rhombohedral Al3 Li2 O8 Sb1 [R-3m] | DFT-r2SCAN | mass per unit volume: 4.20 g/cm3 | decomposition energy (negative if stable): 28 meV atom⁻¹ | cohesive energy of the solid: 5.48 eV/atom
tetragonal Cd4 Cs1 P3 [P4/mmm] | r²SCAN+rVV10 | mass per unit volume: 5.46 g/cm3 | decomposition energy (negative if stable): 4 meV atom⁻¹ | cohesive energy of the solid: 2.38 eV/atom